DFT results

Bi₂FeO₆Zn (P4mm, No. 99) by r2SCAN+U => nearest neighbours (Fe–O) 1.86 Å, nearest neighbours (Zn–O) 1.89 Å, nearest neighbours (Bi–O) 2.31 Å
Rb2Ni3InF12 (R-3m) by r2SCAN+U => plasma frequency 0.33 eV, rms Fermi velocity 2.14 ×10⁵ m/s, resistivity times mean free path 978 ×10⁻¹⁶ Ω m², lowest plasma frequency 0.04 eV, highest plasma frequency 0.40 eV, resistivity times mean free path along best axis 657 ×10⁻¹⁶ Ω m²
Ca3Ti2O7 (Imm2) by DFT-r2SCAN => electron density of states mass 2.3 m_e, effective density of conduction states at 300 K 8.5e+19 per cm³, distance to the next conduction band 0.03 eV, hole mass 1.7 m_e, hole density of states mass 2.8 m_e, effective density of valence states at 300 K 1.2e+20 per cm³
SrCa3Au2 (C2/m) by DFT-r2SCAN => resistivity times mean free path along worst axis 29.8 ×10⁻¹⁶ Ω m²
oxygen (Fmmm, No. 69) by r2SCAN+rVV10 => volume 13.7 Å³ per atom
ErZn₂ (Imma, No. 74) by DFT-r2SCAN => energy of formation -0.46 eV per atom
Br₂ClRb₃ (Immm, No. 71) by r2SCAN+rVV10 => mean electron mass 0.40 electron masses
Cs₄Np₃O₁₇Si₄ (C2/m, No. 12) by r2SCAN+U => energy above hull 20 meV/atom, density 5.44 g/cm³
Na₂Mn₂(C₂O₄)₃·2H₂O (P2₁/c, No. 14) by DFT-HSE06 => sizes of the largest moments within atomic spheres (Mn) 4.26 μB
Cl₇Li₃Pb₂ (Cmc2₁, No. 36) by r2SCAN+rVV10 => energy of formation -1.73 eV per atom
C4H4O2 (P-1) by r2SCAN+rVV10 => elastic constant (C45) 2.7 GPa, elastic constant (C46) 4.0 GPa, elastic constant (C56) 4.4 GPa
H₆NO₃P (P2₁/c, No. 14) by r2SCAN+rVV10 => electrons per atom (filled shells, O 2p) 5.0, band centre from the valence band top (filled shells, O 2p) -2.16 eV
Ba3Co2RuO9 (Cm) by r2SCAN+U => field gradient Vzz (Ru) -0.82 ×10²¹ V/m², field gradient's asymmetry (Ru) 0.60, quadrupole coupling size (Ru) 9.09 MHz, highest NQR line (Ru) 2.57 MHz
Cu₃F₈Rb₂ (C2/m, No. 12) by DFT-r2SCAN => hole mass (along c) 5.8 m_e
AuIn₂Pd₂ (Cmc2₁, No. 36) by DFT-r2SCAN => interband ε2 (3 eV) 9.7, interband ε2 (5 eV) 5.9
Cl₄FPu (I4/m, No. 87) by r2SCAN+rVV10 => shear modulus 11.0 GPa, Young's modulus 27.0 GPa, Poisson ratio 0.23, density 4.20 g/cm³, hydrostatic bulk modulus 10.4 GPa, universal anisotropy index 6.0